First-principles data

Compound	Space group	Case	Functional	Remark	ΔH_f [eV atom⁻¹]
orthorhombic MgSnO3	Cmcm	-	SevenNet-0 (machine-learned potential)	-	-1.99
U2NiHgSn2	P-6m2	-	r²SCAN	doubtful	-0.10
trigonal AgCuBr6	P312	-	LAK	doubtful: it includes the strain energy of another functional's geometry	-0.30
rhombohedral CdGe3Se2Te2	R3m	-	SevenNet-0 (machine-learned potential)	-	-0.22
hexagonal Sc3RuRh2Ga3	P-62m	-	GGA-PBEsol	-	-0.78
monoclinic MgLaAu2Zn2	C2/m	-	SevenNet-l3i5 (machine-learned potential)	-	-0.58
tetragonal CrPt2Cd	P4/mmm	-	GGA-PBEsol	-	-0.28
trigonal BaY2Se3	P-3m1	P3m1 site ordering, fraction of unlike pairs = 17%	LDA	doubtful: it includes the strain energy of another functional's geometry	-2.00
trigonal YScGa2O6	P-3	-	r²SCAN	-	-3.02
tetragonal Lu4BiSbS4	P4/mmm	-	MACE-MPA-0 (machine-learned potential)	doubtful: it relaxed to a cell whose proportions differ from the given one's by over 8%	-1.17
monoclinic La2YAg3O6	C2/m	-	SevenNet-l3i5 (machine-learned potential)	-	-2.23
tetragonal BaCaSn2O6	P4/mmm	-	SCAN+rVV10	-	-2.48
cubic K2CaPbI6	Fm-3m	-	HSE06	-	-1.39
VAg3	Pm-3m	-	LDA	-	0.40
trigonal Zr3TaGa2	P-3m1	-	SG4	-	-0.44
cubic LiScRhPt	F-43m	-	WC	-	-0.79
orthorhombic Sr2ZrPbO6	Pmma	-	TPSS	doubtful: it includes the strain energy of another functional's geometry	-2.57
tetragonal SbSO	I4/mmm	-	SevenNet-0 (machine-learned potential)	-	-0.69
tetragonal Sc5MnPd4	P4/mmm	FM	MS0	doubtful: it includes the strain energy of another functional's geometry	-0.74
rhombohedral LaInSeTe	R3m	-	BLYP	-	-1.36
cubic Rb2TlRuF6	Fm-3m	-	GGA-PBEsol	-	-2.09
cubic RuAl2	Fm-3m	-	HSE06	-	-0.42
Cr6GaGe	Pm-3	-	r²SCAN	-	0.11
cubic CrFeSi2	Fm-3m	-	OFR2	-	-0.16